Calculated properties

We ran r2SCAN+rVV10 on a (110) slab of Hg2CdTeSe2 (Cmc21) (top layer HgTeSe, then Cd) and found that its displacement of surface selenium atoms away from the middle of the slab is 0.15 Å, its displacement of surface mercury atoms away from the middle of the slab is -0.59 Å and its displacement of surface tellurium atoms away from the middle of the slab is 0.29 Å.

We ran r2SCAN+rVV10 on a (010) slab of Ba2YInTe5 (Cmc21) (top layer Te, then Te) and found that its displacement of surface tellurium atoms away from the middle of the slab is -0.01 Å.

We ran r²SCAN on a (001) slab of KErW2O8 (C2/c) (top layer O, then O, O and O) and found that its displacement of surface oxygen atoms away from the middle of the slab is 0.30 Å.

When a (101) slab of calcium ferrite-type SrIn2O4 (top layer O (out of InO), then O, In (out of InO) and Sr) is calculated with r²SCAN, the displacement of surface oxygen atoms away from the middle of the slab is -0.19 Å.

We ran r²SCAN on a (110) slab of CuAl (P21/m) (top layer Al, then Al and 2 Cu) and found that its displacement of surface aluminum atoms away from the middle of the slab is -0.30 Å.

We ran r²SCAN on a (001) slab of Magnéli phase V4O7 (top layer O, then VO) and found that its displacement of surface oxygen atoms away from the middle of the slab is -0.04 Å.

We ran r²SCAN on a (20-1) slab of Ru2O5 (C2/c) (top layer O (out of 5 O), then half a plane of Ru, 4 O (out of 5 O) and 2 Ru) and found that its displacement of surface oxygen atoms away from the middle of the slab is 0.44 Å.

When a (100) slab of LiGaCl4 (P21/c) (top layer Cl, then Li) is calculated with r²SCAN, the displacement of surface chlorine atoms away from the middle of the slab is 0.02 Å.

When a (10-2) slab of CuTi2O2(PO4)2 (P21/c) (top layer O, then Ti) is calculated with r²SCAN, the displacement of surface oxygen atoms away from the middle of the slab is -0.02 Å.

We ran r²SCAN on a (100) slab of EuPt4In (F-43m) (top layer half a plane of Eu, then 2 Pt) and found that its displacement of surface europium atoms away from the middle of the slab is -0.17 Å.

We ran r²SCAN on a (010) slab of CaMg2Au (Cmcm) (top layer Ca, then 2 Mg) and found that its displacement of surface calcium atoms away from the middle of the slab is -0.12 Å.

When a (10-11) slab of AlB2-type YB2 (top layer B, then Y) is calculated with r²SCAN, the displacement of surface boron atoms away from the middle of the slab is -0.31 Å.

We ran r²SCAN on a (100) slab of ZnTa2O6 (Imm2) (top layer 2 O, then ZnTa2O2) and found that its displacement of surface oxygen atoms away from the middle of the slab is -0.72 Å.

We ran r2SCAN+rVV10 on the (001) surface of Ba3BAsS7 (Pnma) (ending in half a plane of S over As) and found that its displacement of surface sulfur atoms away from the middle of the slab is -0.26 Å.

We ran r²SCAN on a (110) slab of Ir4Si5 (P21/m) (top layer Si, then Si and 3 Si) and found that its displacement of surface silicon atoms away from the middle of the slab is -0.28 Å.

When a (101) slab of Cr2C (Pnnm) (top layer Cr, then C) is calculated with r²SCAN, the displacement of surface chromium atoms away from the middle of the slab is -0.19 Å.

We ran r²SCAN on a (20-1) slab of Er3FeSi3 (C2/m) (top layer Er, then Er2Si) and found that its displacement of surface erbium atoms away from the middle of the slab is -0.17 Å.

We ran r2SCAN+rVV10 on a (11-1) slab of SrLaI4 (C2/c) (top layer I, then I) and found that its displacement of surface iodine atoms away from the middle of the slab is 0.01 Å.

We ran r²SCAN on the (101) surface of NaAlH4 (I41/a) (ending in H over H, Al and H) and found that its displacement of surface hydrogen atoms away from the middle of the slab is -0.05 Å.

We ran r²SCAN on a (100) slab of NiIr (C2/m) (top layer NiIr, then NiIr) and found that its displacement of surface iridium atoms away from the middle of the slab is -0.07 Å and its displacement of surface nickel atoms away from the middle of the slab is -0.02 Å.

We ran r²SCAN on a (103) slab of CaNi5Si2 (Immm) (top layer Si, then 2 Ni) and found that its displacement of surface silicon atoms away from the middle of the slab is -0.02 Å.

We ran r²SCAN on a (210) slab of ZrGe (Pnma) (top layer Ge, then Zr) and found that its displacement of surface germanium atoms away from the middle of the slab is 0.11 Å.

We ran r²SCAN on the (001) surface of Zr2NiPdCu2In2 (P-4m2) (ending in half a plane of PdCu over ZrIn) and found that its displacement of surface palladium atoms away from the middle of the slab is -0.15 Å and its displacement of surface copper atoms away from the middle of the slab is -0.24 Å.

When the (211) surface of Na (Im-3m) (ending in half a plane of Na over Na) is calculated with r²SCAN, the displacement of surface sodium atoms away from the middle of the slab is -0.30 Å.

We ran r²SCAN on the (001) surface of LaMn2Si2B (P4/mmm) (ending in half a plane of La over Si) and found that its displacement of surface lanthanum atoms away from the middle of the slab is -0.20 Å.

We ran r2SCAN+rVV10 on a (10-1) slab of Ca2Zn2Bi3 (C2/m) (top layer Bi, then Zn) and found that its displacement of surface bismuth atoms away from the middle of the slab is -0.04 Å.

When the (021) surface of ZrPd (Cmcm) (ending in Pd over Zr) is calculated with r²SCAN, the displacement of surface palladium atoms away from the middle of the slab is -0.11 Å.

When a (100) slab of CuAl2-type Fe2B (top layer half a plane of B, then Fe) is calculated with r²SCAN, the displacement of surface boron atoms away from the middle of the slab is -0.25 Å.

When the (111) surface of Na5VO5 (Pbcm) (ending in half a plane of Na4O2 over 2 Na) is calculated with r²SCAN, the displacement of surface oxygen atoms away from the middle of the slab is -0.10 Å.

We ran r2SCAN+rVV10 on the (0001) surface of Mn3SbTe3 (P63/m) (ending in Mn3SbTe3 over Mn3SbTe3) and found that its displacement of surface manganese atoms away from the middle of the slab is -0.32 Å, its displacement of surface antimony atoms away from the middle of the slab is -0.03 Å and its displacement of surface tellurium atoms away from the middle of the slab is 0.40 Å.

When a (111) slab of Heusler ScPt2In (top layer half a plane of In, then Pt) is calculated with r²SCAN, the displacement of surface indium atoms away from the middle of the slab is -0.12 Å.

When a (230) slab of Li3TaO4 (Pmn21) (top layer LiO (out of Li3TaO4), then Li2TaO3 (out of Li3TaO4) and Li3TaO4) is calculated with r²SCAN, the displacement of surface oxygen atoms away from the middle of the slab is -0.02 Å and the displacement of surface lithium atoms away from the middle of the slab is -0.12 Å.